AlTi2N MAX phase (11-20) surface, 6.0 Å film | GGA-PBE | density of states within about 0.2 eV of the Fermi level: 0.709 states/eV per atom
AuMg3 (0001) surface [#194], 17.0 Å film | GGA-PBEsol | density of states within about 0.2 eV of the Fermi level: 0.337 states/eV per atom
NiCu6 [C2/m], (001) surface, 7.6 Å film | WC | density of states within about 0.2 eV of the Fermi level: 0.458 states/eV per atom
B2 ruthenium monosilicide | SCAN (remark: doubtful) | density of states within about 0.2 eV of the Fermi level: 0.106 states/eV per atom
bcc gold | r²SCAN | density of states within about 0.2 eV of the Fermi level: 0.279 states/eV per atom | mean Fermi velocity: 14.41 10⁵ m/s
vanadium aluminium carbide MAX phase (10-10) surface [#194], 5.0 Å film | GGA-PBE (remark: doubtful) | density of states within about 0.2 eV of the Fermi level: 0.676 states/eV per atom
D023 zirconium trialuminide (100) surface [#139], 10.0 Å film | BLYP | density of states within about 0.2 eV of the Fermi level: 0.418 states/eV per atom
In2AuNi2 (11-20) surface [#156], 8.6 Å film | GGA-PBE | density of states within about 0.2 eV of the Fermi level: 0.537 states/eV per atom
ordered CdS0.5Se0.5 [#166] | WC (remark: doubtful) | density of states within about 0.2 eV of the Fermi level: 0.129 states/eV per atom
GeAlAsSe (110) surface [#123], 11.0 Å film | GGA-PBE | density of states within about 0.2 eV of the Fermi level: 0.215 states/eV per atom
ZrNiSi2 [Pmn21], (100) surface, 3.8 Å film | LDA (remark: doubtful) | density of states within about 0.2 eV of the Fermi level: 0.425 states/eV per atom
NbTaTiC3 [#44] | GGA-PBE | density of states within about 0.2 eV of the Fermi level: 0.323 states/eV per atom
elemental silver, (001) slab, about 8 Å thick, with Co for the outermost Ag | LDA | density of states within about 0.2 eV of the Fermi level: 1.790 states/eV per atom | spin polarisation near the Fermi level: -83.69 % | largest spin moment on one atom: 1.857 μB
TiWO4 (001) surface [#14], 7.5 Å film | optB88-vdW | density of states within about 0.2 eV of the Fermi level: 0.419 states/eV per atom
1T-chromium ditelluride [#164] | rVV10 | density of states within about 0.2 eV of the Fermi level: 0.529 states/eV per atom | mean Fermi velocity: 5.026 10⁵ m/s | spin polarisation near the Fermi level: 45.37 % | largest spin moment on one atom: 2.670 μB
MoWTaP3 [#38] | GGA-PBEsol | density of states within about 0.2 eV of the Fermi level: 0.416 states/eV per atom | shear modulus (Hill average): 141.2 GPa | Young's modulus (Hill average): 353.1 GPa
HfZr2CN2 [P-3m1], (10-10) surface, 11.2 Å film | r²SCAN | density of states within about 0.2 eV of the Fermi level: 0.282 states/eV per atom
C40 NbSi2 [P6422], (0001) surface, 8.8 Å film | GGA-PBE | density of states within about 0.2 eV of the Fermi level: 0.767 states/eV per atom
Fe2PCl [#99] | LDA | density of states within about 0.2 eV of the Fermi level: 0.731 states/eV per atom | mean Fermi velocity: 2.324 10⁵ m/s | spin polarisation near the Fermi level: -27.47 % | largest spin moment on one atom: 2.012 μB
Co3V [#139] | LDA | density of states within about 0.2 eV of the Fermi level: 1.254 states/eV per atom | mean Fermi velocity: 2.163 10⁵ m/s | spin polarisation near the Fermi level: -5.29 % | largest spin moment on one atom: 0.728 μB
CdCoIrSi (110) surface [#99], 6.0 Å film | r²SCAN | density of states within about 0.2 eV of the Fermi level: 0.528 states/eV per atom | spin polarisation near the Fermi level: -5.76 % | largest spin moment on one atom: 1.138 μB
MoTaSe4 [#8], 2D sheet, 5 layers | r²SCAN | density of states within about 0.2 eV of the Fermi level: 0.522 states/eV per atom
CdSnTe2 (11-20) surface [#166], 6.5 Å film | WC | density of states within about 0.2 eV of the Fermi level: 0.339 states/eV per atom
NiCoSi4 (100) surface [#12], 18.5 Å film | GGA-PBE | density of states within about 0.2 eV of the Fermi level: 0.198 states/eV per atom
gupeiite (triiron silicide), (110) surface, 4.0 Å film | LDA | density of states within about 0.2 eV of the Fermi level: 1.063 states/eV per atom | spin polarisation near the Fermi level: -55.11 % | largest spin moment on one atom: 2.909 μB
Nb2Ti3N5 (110) surface [#139], 4.3 Å film | GGA-PBE | density of states within about 0.2 eV of the Fermi level: 0.612 states/eV per atom
zirconium mononitride (10-10) surface [#194], 8.2 Å film | rVV10 | density of states within about 0.2 eV of the Fermi level: 0.391 states/eV per atom
HfCo2Si2 [#139] | PW91 | density of states within about 0.2 eV of the Fermi level: 0.504 states/eV per atom
yttrium diboride, (11-20) slab, about 10 Å thick, with Hf for the outermost Y | GGA-PBEsol | density of states within about 0.2 eV of the Fermi level: 0.553 states/eV per atom
GaMnNi2 (100) surface [#139], 3.7 Å film | GGA-PBEsol | density of states within about 0.2 eV of the Fermi level: 0.586 states/eV per atom | spin polarisation near the Fermi level: -7.42 % | largest spin moment on one atom: 3.682 μB
GaRhTh (10-10) surface [#189], 6.1 Å film | GGA-PBEsol (remark: doubtful) | density of states within about 0.2 eV of the Fermi level: 0.680 states/eV per atom
rock-salt LaP [Fm-3m], (001) surface, 12.0 Å film | LDA+SOC (remark: doubtful) | density of states within about 0.2 eV of the Fermi level: 0.059 states/eV per atom